When a zinc–fluorine defect pair (Zn_Sn–F_O) in cassiterite (tin(IV) oxide) (in its lowest form at each charge) is calculated with DD-r²SCAN (remark: the supercell may bias an open shell's anisotropy; not checked against measurements), the lowest eigenvalue of the elastic dipole tensor in charge state 0 (positive for lattice expansion) is -5.4 eV, the second-largest principal component of the elastic dipole tensor for charge state 0 (positive if the defect expands the lattice) is 1.7 eV and the largest principal value of the elastic dipole tensor in charge state 0 (positive for lattice expansion) is 12.0 eV.
We ran RPBE ΔSCF on r²SCAN+rVV10 geometries on a Ti atom (bonded to 4 F, and to N of the surface) of intact adsorbed TiF4 on bare TiN(100) (coverage 0.86 per nm²) (remark: its lab check passed, but had no case like this; less sure for a transition metal in a compound) and found that its Ti 2p3/2 core-level shift with respect to the substrate line is 0.65 eV.
When perovskite CaTiO3 with 1 Bi for Ca and 1 K for Ca in 8 formula units (lowest arrangement found, stress-free, space group Pm) is calculated with GGA-PBEsol (remark: not checked against measurements; functionals give different space groups), the calculated VBM–CBM gap is 2.25 eV.
When a freestanding (111)-oriented HfO2 thin film 6 cation layers thick, cut from the ferroelectric orthorhombic Pca2_1 phase (polar axis c, with 1 × (OH⁻ added on the positive face and H⁺ added on the negative face), doped with 2 Y for Hf and 1 O vacancy per 45 Å² cell, dopants in the outermost cation layer at the polarization's positive face) is calculated with r²SCAN+rVV10 (remark: not checked against measurements; includes a lasting rearrangement of the host; sensitive to the arrangement of H), the E_vac offset change vs. undoped film (P+ face minus P− face) is -0.92 eV.
We ran r²SCAN on an Ti atom inserted into amorphous Al2O3 (charge +1, mean over cells' lowest sites) (remark: this method missed its lab check; a learned potential made the glass; charge or spin leaves the guest in some cells) and found that its shortest interatomic distance from Ti is 2.04 angstrom.
We ran HISS + one-dimensional multiphonon theory with HSE06 coupling on titanium-site iron in rutile (titanium(IV) oxide) (net spin 5 μB at charge -1 and 4 μB at charge -2) (remark: depends on the cell's size; from an extrapolated curve; such values missed their lab check badly, and real capture can be far faster) and found that its direct multiphonon-emission cross section for conduction-band electron capture at room temperature, q = -1 is 1e-15 cm².
When adsorbed CoCl2 reacting with adsorbed Si to give adsorbed CoCl plus adsorbed SiCl on the Si-terminated (111) surface of CoSi2 precovered with 16.1 Si per nm² (1.12 nm² cell) is calculated with RPBE//rev-vdW-DF2 (remark: it may split as it lands; the barrier may be too low, as DFT didn't follow the whole path; DFT didn't follow the whole path), the energy barrier measured from the isolated adsorbed reactants is 0.20 eV.
When the product complex of the gas-phase reaction Ru(EtCp)(dmpd) + SiH(NH2)3 → RuH(EtCp) + Si(NH2)3(CH(C(CH2)(CH3))2) (singlet; second reactant: a molecular model of a hydride on nitride; surface modeled: silicon nitride; dmpd: 2,4-dimethylpentadienyl) is calculated with ωB97X-D3(BJ), the length of the Ru–C bond that is cleaved in the reaction is 2.15 angstrom, the Mayer bond order of the Ru–C bond broken in the reaction is 2.60, the length of the Si–H bond that is cleaved in the reaction is 4.67 angstrom, the Mayer bond order of the Si–H bond broken in the reaction is 0.00, the d(Ru–H) for the bond formed by the reaction is 1.57 angstrom and the bond order (Mayer) of the Ru–H bond formed on going from reactants to products is 0.79.